Computed values

At the r2SCAN level, Li2PtSi (F-43m) shows a phonon-limited resistivity at 300 K of 10.1 μΩ cm.
According to r2SCAN, HfZr₆Sn₃B₈ (P-6m2) has a phonon-limited resistivity at 300 K of 10.3 μΩ cm.
According to r2SCAN, Sn₄Sb₃ (R-3m) has a phonon-limited resistivity at 300 K of 17.9 μΩ cm.
At the r2SCAN level, Li₂PdAu₂ (R-3m) shows a phonon-limited resistivity at 300 K of 3.8 μΩ cm.
According to r2SCAN, LiCa2Pt2 (Immm) has a phonon-limited resistivity at 300 K of 7.9 μΩ cm.
At the r2SCAN level, NiSi₂P₃ (Imm2) shows a phonon-limited resistivity at 300 K of 34.3 μΩ cm.
At the PBEsol level, LaIrP (I4₁md) shows a phonon-limited resistivity at 300 K of 115.0 μΩ cm.
At the PBEsol level, BaRhIrP₂ (I-4m2) shows a phonon-limited resistivity at 300 K of 32.4 μΩ cm.
At the PBEsol level, PdAu₂Zn (P4/mmm) shows a phonon-limited resistivity at 300 K of 8.4 μΩ cm.
According to PBEsol, LiIr₃ (Imm2) has a phonon-limited resistivity at 300 K of 14.7 μΩ cm.
According to PBEsol, PtCd (P4/mmm) has a phonon-limited resistivity at 300 K of 3.5 μΩ cm.
According to r2SCAN, ZrRu3C (Pm-3m) has a phonon-limited resistivity at 300 K of 11.5 μΩ cm.